DFT results

LuPt2Si(211) slab (space group Pnma) | DFT-PBEsol | work function 4.40 eV
Bi8InIr7O32 (space group P1) | r2SCANh | density 9.89 g/cm³ | energy above competing phases 53 meV/atom
Cu2MgSiSe4(001) slab (space group I-42m) | DFT-r2SCAN | ionization energy 4.98 eV
Mg3HgTe4 (space group P-43m) | r2SCAN with spin-orbit coupling | split-off energy of the valence edge in r2SCAN 0.797 eV | spin splitting at the valence edge in r2SCAN 0.000 meV | spin splitting at the conduction edge in r2SCAN 0.000 meV | linear coefficient of the conduction edge's spin splitting in r2SCAN 0.00 eV Å | share of Rashba's pattern in the conduction edge's spins in r2SCAN 0.00 %
HfNi6Si4(10-17) slab (space group R-3m), nonmagnetic calculation | DFT-PBEsol | work function 4.68 eV
In4AsP3 (space group Amm2) | derived from HSE06, and from the study of doping limits (r2SCAN+rVV10, against HSE06's band edges) | span between the two doping limits 2.53 eV
CaHfRh4Si4(001) slab (space group P4/mmm) | DFT-r2SCAN | work function 2.43 eV
SmTiO3 (space group Pnma) | DFT-HSE06 (remark: 4f levels left out) | computed band gap 2.00 eV